reconstructed bare monoclinic HfO2(001) with O then replaced by S at 2.8 per nm², recoil ejection of S from the surface, kick along the outward normal to the S atom, which has 2 S-Hf bonds to the surface and is outermost, 1.06 nm² cell at 0 K, one trajectory after a recoil of 8.662 eV / r2SCAN molecular dynamics / kinetic energy of the S along the normal (at 92.17 fs) 0.72 eV
S/Mo(110) at a coverage of 10.7 atoms/nm², recoil ejection of S from the surface, kick along the outward normal to the S atom, which has 3 S-Mo bonds to the surface and is outermost, 0.84 nm² cell at 0 K, one trajectory after a recoil of 5.605 eV / r2SCAN molecular dynamics / kinetic energy of the S along the normal (at 9.38 fs) 4.34 eV / kinetic energy of the S along the normal (at 21.23 fs) 2.43 eV / kinetic energy of the S along the normal (at 37.96 fs) 1.12 eV / kinetic energy of the S along the normal (at 57.39 fs) 0.63 eV / kinetic energy of the S along the normal (at 87.11 fs) 0.39 eV